DFT results

Bi1 Ra1 Tl1 (space group P3m1, #156) by r2SCAN+rVV10 => mean electron mass 0.30 electron masses
CaRh2O6 (space group P-31m) by r²SCAN => mean electron mass 3.20 electron masses